According to r2SCAN, intrinsic part, bands filled at 300 K, Y10Ge3Bi3 in P-62m, No. 189 has a spin Hall conductivity (r2SCAN) of -88 ħ/e S/cm.